| Formula | System | Method | Remark | ⁹¹Zr quadrupole coupling constant CQ [MHz] | Local spin population from Voronoi analysis [electrons] |
|---|---|---|---|---|---|
| baddeleyite (ZrO₂) | substitutional Ba impurity at the Zr site (Ba_Zr), charge -1, spin 1/2, about C1 symmetry, nucleus: Zr with 7 O at 2.02 to 2.35 Å, 2.14 Å from the atom with the most spin | r2SCAN on HSE06 geometries | this charge is never the stable one | -25.8 | 0.003 |